IMoO6Rb (Pna2_1), point defect V_O, position 4a, x/a = 0.06, y/b = 0.52, z/c = 0.97 | HSE (remark: further charges may be stable) | (+2/+1) thermodynamic transition level above the valence band edge 2.57 eV | (+2/+1) thermodynamic transition level below the conduction band edge 1.19 eV
ordered In0.875Al0.125P (F-43m), point defect H_i | DD-RSH-CAM | (+1/−1) thermodynamic transition level above the valence band edge 1.27 eV | (+1/−1) thermodynamic transition level below the conduction band edge 0.47 eV